* hydrogen-terminated silicon (100)-(2×1) with singly capped dimer atoms, modified by adding 2.5 × 10¹⁴ cm⁻² of HCl, recoil ejection of Cl from the surface, single trajectory, topmost Cl bonded to 1 surface Si atom and given 4.792 eV of kinetic energy along the outward normal, 1.18 nm² supercell, T = 0 K: r²SCAN molecular dynamics max. Cl restoring force 2.73 eV/Å, Cl height change z − z_0 at the peak restoring force 2.12 angstrom, angle of departure from the surface normal as the recoiling Cl2(SiH) comes clear 47 °, lateral KE of the ejected Cl2(SiH) as it comes clear 0.13 eV, internal kinetic energy E_kin,int of Cl2(SiH) on clearing the surface 0.76 eV, slab KE as the Cl2(SiH) fragment clears the surface 0.31 eV